formula & symmetry & case & theory & remark & result \\
\hline
GaN(10-10) with one NH2 adsorbed at each top-layer Ga site and one H at each top-layer N site & - & Cl atom (bonded to Mo; Cl-Mo 2.56 Å) of intact adsorbed MoO2Cl2, areal coverage of 1.01 per square nanometer & r2SCAN+rVV10 & - & height above the adsorbate-free surface's top heavy atom 1.4 Å \\
polar orthorhombic (Pca21) ZrO2 with C on 3.12% of the anion sites and compensating vacancies on 3.12% of the O sites & - & stress-free, Zr32C2O60 cell & LDA & not checked against measurements & Hill bulk modulus 226 GPa; Hill shear modulus 96 GPa \\
dinickel silicide & Pnma & Co2Si-type, b < a < c, uniaxial tension along [100], all other stress components relaxed & RPBE & the same calculation in r2SCAN missed its lab check & ideal tensile strength (first peak of the true stress) 3.15 GPa \\
reaction PtF6* + H* → PtF5* + HF* on Si-terminated PtSi(011) (axes b < a < c) precovered with 2.5 H per nm² & - & simulation cell of 1.58 nm² in the surface plane & r2SCAN+rVV10//rev-vdW-DF2 & the same calculation in rev-vdW-DF2 missed its lab check on clean surfaces' barriers; it may split as it lands; a lower path, on which other bonds change too, may exist; the path may rise further; only an estimate, as no saddle converged; further bonds break past the saddle & activation barrier from the separately adsorbed reactants 1.30 eV \\
amorphous oxide of In and Ga in the atomic ratio 1:1 & - & Ga atom (bonded to 4 O; 2.67 Å from the defect) at interstitial H (charge +1; as a hydroxyl; nearest metals Ga at 2.3 Å, Ga at 2.4 Å, Ga at 2.7 Å, Ga at 2.8 Å and In at 2.9 Å) & r2SCAN & not checked against measurements; a learned potential made the glass; without the cell's charged background, about 0.2 eV higher per unit of positive charge; with the core hole its sign may differ & initial-state Ga 1s binding-energy shift (relative to its element's mean in the defect-free film) 0.19 eV; initial-state Ga 1s binding-energy shift (relative to the same atom without the defect) 0.27 eV \\
α-quartz SiO2(0001) with a geminal silanol coverage of 9.7 nm⁻² after HF addition at 2.8 nm⁻² & - & one impact of a neutral 25 eV Ar atom, incident along the normal, on a line that passes 1.49 Å from H 2.4 Å above the top and 1.65 Å from O 1.6 Å above the top, slab at 0 K, depths below the host's highest atom, negative above it & r2SCAN molecular dynamics & one trajectory, not a mean & distance from the projectile to its nearest atom (at 1.2 fs) 2.97 Å; distance from the projectile to its nearest atom (at 7.1 fs) 2.43 Å; distance from the projectile to its nearest atom (at 13 fs) 1.96 Å; distance from the projectile to its nearest atom (at 18.9 fs) 1.76 Å; distance from the projectile to its nearest atom (at 25 fs) 1.78 Å; distance from the projectile to its nearest atom (at 31.5 fs) 1.88 Å \\
amorphous In2O3 & - & In atom (bonded to 6 O; 3.11 Å from the defect) at interstitial H (charge -1; as a hydroxyl; nearest metals In at 2.3 Å, In at 2.6 Å, In at 2.7 Å, In at 2.9 Å and In at 3.0 Å) & r2SCAN & such values missed their lab check, which had only other elements; a learned potential made the glass; metals trap two of the electrons, and in HSE06 such forms are almost never as stable as charge +1; includes a lasting rearrangement of the glass & quadrupole coupling C_Q of ¹¹⁵In 154 MHz; field-gradient asymmetry η 0.24 \\
reaction Si2Cl6* → 2 SiCl3* on Ni/Si-terminated NiSi(111) precovered with 1.9 (EtCp) per nm² & - & simulation cell of 1.54 nm² in the surface plane & optB88-vdW//rev-vdW-DF2 & the same calculation in rev-vdW-DF2 missed its lab check on clean surfaces' barriers; a lower path, on which other bonds change too, may exist; no saddle, and the path may rise further & energy of the proposed path's top above the adsorbed reactant 1.09 eV; energy of the proposed path's top relative to the gas-phase reactant 0.25 eV \\
a-InGaZnO (In:Ga:Zn = 1:4:1) & - & O atom (bonded to 2 Ga and 1 Zn; 3.12 Å from the defect) at an O vacancy (charge +2; the missing O was bonded to 1 Ga and 2 Zn; nearest metals Ga at 2.2 Å, Zn at 2.4 Å, Zn at 2.6 Å, Ga at 3.2 Å and Ga at 3.5 Å) & HSE06 on r2SCAN geometries & such values missed their lab check; a learned potential made the glass; includes a lasting rearrangement of the glass & quadrupole coupling C_Q of ¹⁷O 6.75 MHz \\
h-boron nitride & P6_3/mmc & Si on the B site neighboring a N-site vacancy (Si_B–V_N), at the measured lattice, charge -1, spin 1/2, about C2 symmetry, nucleus: Si with 2 N at 1.85 to 1.86 Å and 2 B at 1.96 to 1.97 Å, part of the defect and with the most spin & DD-PBE0 on HSE06 geometries & the isotropic part lacks core polarization & isotropic ²⁹Si hyperfine coupling a -25.7 MHz; axial ²⁹Si hyperfine coupling b (A∥ = a + 2b) -47.4 MHz \\
bare GaSb(110) surface & - & reaction Bi(CH3)3(g) → Bi(CH3)2* + CH3* (dissociative adsorption; Bi(CH3)2 goes to the Sb atom and CH3 to the Ga atom) at two bonded surface atoms (bare Ga and bare Sb), 1.58 nm² slab cell & r2SCAN+rVV10 & not checked against measurements & adsorption energy before reaction (negative if bound) -0.86 eV; reaction energy (from the separated reactants to the product) -1.52 eV \\
the aqueous equilibrium [Mg(C2H4NO2)(H2O)4]⁺ ⇌ [Mg(C2H4NO2)(OH)(H2O)3] + H⁺ & - & ligand, in any protonation state: glycinate & r2SCAN-D4/SMD//B3LYP-D4 with 12 explicit outer waters & the same calculation in ωB97M-V/SMD missed its lab check; the method's mean absolute error on like measurements is 2.6 log units & pKa at 25 °C 8.4 \\
tetragonal SnO2 (P42/mnm) with 4.17% of the Sn atoms replaced by Mn (1.1×10²¹ cm⁻³) & - & without spin-orbit coupling, periodic arrangement of neutral dopant atoms, undoped bulk r2SCAN cell dimensions & HSE06 on r2SCAN geometries & not checked against measurements & shift of the valence band edge on doping (aligned at the host's cores) 0.067 eV; spectral weight kept by the valence band edge 95 %; share of the valence band edge on Mn 0.0 %; spin splitting of the valence band edge (minority minus majority) 0.036 eV; shift of the conduction band edge on doping (aligned at the host's cores) 0.102 eV; spectral weight kept by the conduction band edge 92 % \\
BeTe & F-43m & in shear on (111) along [11-2], other stresses relaxed & PBEsol & - & true shear stress (at 21% shear strain) 4.81 GPa; true shear stress (at 24.5% shear strain) 5.20 GPa; true shear stress (at 28% shear strain) 5.51 GPa; true shear stress (at 31.5% shear strain) 5.75 GPa; true shear stress (at 35% shear strain) 5.95 GPa; true shear stress (at 38.5% shear strain) 6.09 GPa \\
substrate-free Hf0.5Zr0.5O2 film with a thickness of 6 cation layers, cut parallel to the (001) plane of the polar Pca21 crystal & - & polar axis c, Hf and Zr in alternating planes, 1×2 cell, with 2 OH⁻ on the positive face and 2 H⁺ on the negative face, doped with 1 Ca for Hf and 1 O vacancy per 53 Å² cell, dopants in the outermost cation layer at the negative face & PBEsol on r2SCAN+rVV10 geometries & not checked against measurements & solution energy (taking up rock-salt CaO and giving off monoclinic HfO2) -1.020 eV per Ca \\
La on Si's site near the interface of Si4O5N2 on Si(001) & - & 1.5 Å into the amorphous Si4O5N2 from interface 2, at a site bonded to 1 N + 3 O, Fermi level at the VBM of Si, against double hcp La and Si & r2SCAN & one site in one model; not checked against measurements & formation energy (charge +1) 0.82 eV; formation energy (charge 0) 0.41 eV; formation energy (charge -1) 0.66 eV \\